Task: estimate the r2SCAN result for PdGeTeO6 in P-31c.
Answer: mh* (ab plane) 9.1 m0 and hole effective mass along the c axis 4.9 m0

Task: estimate the r2SCAN+rVV10 result for SrTeS3 in P212121.
Answer: hole effective mass along a 0.68 m0, hole effective mass along the c axis 0.84 m0 and hole effective mass along the b axis 1.6 m0

Task: estimate the r2SCAN+rVV10 result for SrPuO2I in P21/m.
Answer: hole effective mass along the b axis 29 m0

Task: estimate the r2SCAN result for Ca2TeO5 in P21/c.
Answer: hole effective mass along the b axis 3.0 m0

Task: estimate the r2SCAN result for M′-type samarium tantalate.
Answer: hole mass 41° off the c-axis 1.2 m0, hole effective mass along the b axis 3.0 m0 and hole effective mass at 41° from the a* axis 3.8 m0

Task: estimate the r2SCAN+rVV10 result for C15H14BrN2O3V in Pc.
Answer: effective hole mass 14° away from the [10−1] direction 3.1 m0, hole effective mass along the b axis 26 m0 and mh* (22° from c*) 35 m0

Task: estimate the r2SCAN+rVV10 result for C10H12CdN10O4S2 in P21/c.
Answer: hole effective mass along the c axis 4.8 m0 and hole effective mass along the b axis 27 m0

Task: estimate the r2SCAN result for Cu3B2P2O9(HPO4)(OH)2 in Cc.
Answer: m* of holes at 2° from the a-axis 18 m0 and mh* (2° from c*) 41 m0

Q: What does r2SCAN give for CsRb2MgF5 in Immm?
A: The hole effective mass along a is 5.7 m0, the hole effective mass along the b axis is 10 m0 and the hole effective mass along the c axis is 42 m0.

Task: estimate the r2SCAN result for Na3IrF6 in P21/c.
Answer: effective hole mass 25° away from the [101] direction 49 m0

Task: estimate the r2SCAN result for BaPm2F8 in C2/m.
Answer: m* of holes at 19° from the a-axis 6.3 m0, hole effective mass along the b axis 15 m0 and mh* (19° from c*) 27 m0

Q: What does r2SCAN+U give for CuTi3Sn2(PO4)6 in P1?
A: The effective mass of holes at 7° to the b-axis is 22 m0 and the effective hole mass 7° away from the [10−1] direction is 36 m0.

Q: What does r2SCAN+U give for AcNiTcO6 in P312?
A: The mh* (ab plane) is 3.1 m0 and the hole effective mass along the c axis is 6.1 m0.

Task: estimate the r2SCAN result for K5NpO5 in C2.
Answer: hole effective mass along the b axis 3.3 m0

Task: estimate the r2SCAN+rVV10 result for C12H16N6O10 in P-1.
Answer: effective hole mass 7° away from the [1−10] direction 3.2 m0, effective hole mass 15° away from the [10−1] direction 15 m0 and effective hole mass 31° away from the [111] direction 43 m0

Task: estimate the r2SCAN result for Rb2PaNp3O12 in P1.
Answer: effective hole mass 3° away from the [110] direction 6.7 m0 and mh* (15° from c*) 28 m0

Q: What does r2SCAN+rVV10 give for C11H8FNO in P-1?
A: The hole effective mass along a is 1.4 m0 and the effective mass of holes at 12° to the b-axis is 41 m0.

Task: estimate the r2SCAN result for Ac2H4Te in R-3m.
Answer: mh* (ab plane) 0.94 m0 and hole effective mass along the c axis 1.5 m0

Task: estimate the r2SCAN+U result for CaCoP2O7 in P-1.
Answer: m* of holes at 10° from the a-axis 5.9 m0 and effective hole mass at 32 degrees from the direction perpendicular to the a–c plane 14 m0

Task: estimate the r2SCAN result for MgAs2O6 in P-31m.
Answer: mh* (ab plane) 11 m0 and hole effective mass along the c axis 1.6 m0

Q: What does r2SCAN+U give for Mn3Nb6O11 in P-3m1?
A: The mh* (ab plane) is 1.9 m0 and the hole effective mass along the c axis is 13 m0.

Q: What does r2SCAN give for Ce2ThS5 in Pnma?
A: The hole effective mass along the b axis is 11 m0.

Task: estimate the r2SCAN result for SrLa2TeO7 in P21/c.
Answer: m* of holes at 13° from the a-axis 4.8 m0, hole effective mass along the b axis 5.8 m0 and mh* (13° from c*) 6.6 m0

Q: What does r2SCAN give for SmCuO2 in R-3m?
A: The mh* (ab plane) is 3.7 m0 and the hole effective mass along the c axis is 1.7 m0.